GFN1-xTB (tight binding) gives In4P3As (Amm2) a VRH shear modulus G of 22.09 GPa, an E_Hill of 59.39 GPa, a polycrystalline Poisson's ratio ν (Hill average) of 0.344, a hardness (Vickers, empirical estimate) of 3.335 GPa, an aggregate compressional wave velocity V_P of 4.388 km s⁻¹ and a v_t (polycrystal) of 2.137 km s⁻¹.
PET-OMat-S (machine-learned potential) gives Ti2HfCN2 (P3m1) a ΔE_f of -1.50 eV/atom.
DFT (LDA) gives Ba2CuSe3 (P-6) (remark: doubtful: it includes the strain energy of another functional's geometry) a ΔE_f of -0.94 eV/atom.
MACE-MPA-0 (machine-learned potential) predicts that Fe2CoPt (Pmm2) (ε_biax = -0.8% in the (001) plane) (remark: doubtful: it relaxed to a cell whose proportions differ from the given one's by over 8%) has an elastic strain energy of 0.453 meV/atom and an average of the two in-plane principal stresses (tension taken as positive) of -0.720 GPa.